When Pd15SeTe16 in P-3m1 is calculated with HSE06, the electronic density of states near the Fermi level (within about 0.4 eV) is 0.444 states/eV per atom.

We ran PBEsol on the (0001) surface of Fe2Co3 in R-3m (10.1 Å film) (remark: not the ground state) and found that its average distance from each atom to its closest neighbor is 2.448 Å, its z_max − z_min of the slab's atomic positions is 8.063 Å and its separation of the closest pair of atoms is 2.445 Å.

We ran HSE06 on Cd_Cu in copper molybdate-III in #2 (1 in every 4 substituted) (remark: not the ground state) and found that its computed largest eigenvalue gap in the neighborhood of the Fermi level is 3.004 eV, its computed HOMO-LUMO energy gap ΔEHL is 3.004 eV, its net spin magnetic moment per cell is 3 μ_B and its maximum local spin moment is 0.774 μ_B.

We ran r2SCAN+D3(BJ)-ATM on LuY2La3O9 in #156 (remark: doubtful: it includes the strain energy of another functional's geometry) and found that its enthalpy of formation is -3.5 eV atom⁻¹.

We ran r2SCAN+rVV10+SOC on Ti_In in L12 InAg3 (1 in every 8 substituted) and found that its electronic density of states near the Fermi level (within about 0.4 eV) is 0.325 states/eV per atom.

We ran r2SCAN on a neutral N-on-P antisite (site 1 of 2) in Al6N3P2As in Pm (24-atom cell, from the pure elements) and found that its defect formation energy is -0.8 eV.

When Ru substituting for Mo in MoB in C2/c (1 in 14) is calculated with r2SCAN, the lattice parameter a is 3.137 Å, the lattice parameter b is 8.506 Å, the unit-cell edge length c is 3.077 Å, the avg. dopant–NN distance (7 neighbors) is 2.330 Å and the per-atom volume change ΔV/V0 is -0.342 %.

When V_Zn^0 (6-fold site) in InZn2Sr in #160 (32 atoms per supercell) is calculated with HSE12s, the electronic density of states near the Fermi level (within about 0.4 eV) is 0.436 states/eV per atom.